Calculated properties

ordered ZnGa0.8Al0.2 (P4/mmm) was studied in r2SCAN, from the Fermi surface, where its mean plasma frequency equals 10.71 eV.

La2Gd2Cu2TiO10 (P21/c) was studied in r2SCAN+U, where its bulk modulus equals 148 GPa.

Within r2SCAN+rVV10, the Mg2HgTe3(13-3) surface (Cc) is found to have a surface energy of 0.40 J/m².

LiCuSi (Pnma) was studied in DFT (r2SCAN), where its contrast of the reflectance between polarisations at 532 nm equals 15 points.

Within Boltzmann equation in the hybrid HSE06, CaAs2O6 (P-31m) (temperature: 300) is found to have a mean lattice thermal conductivity at 300 K by the Boltzmann equation in HSE06 of 17.97 W/(m K), a lattice thermal conductivity in HSE06 at 300 K in the worst direction of 7.52 W/(m K), a ratio of the lattice thermal conductivity in HSE06 at 300 K in the best direction to that in the worst of 3.1, a mean width of the phonons, as a share of their frequency, in HSE06 at 300 K of 0.8 % and a share of the lattice thermal conductivity that is tunnelling between modes at 300 K by the Boltzmann equation in HSE06 of 1.81 %.

K5Na2LiSi8 (Pbca) was studied in DFT (r2SCAN), where its volume equals 28.6 Å³ per atom.

Within Meep, on r2SCAN with the gap of HSE06, AgNbO3 (R-3) is found to have a wire-grid extinction ratio at 193 nm of 32.0 dB and a wire-grid transmittance at 193 nm of 29 %.

Cu2GaAlO4 (P-3m1) was studied in DFT (r2SCAN), where its formation energy equals -1.89 eV per atom.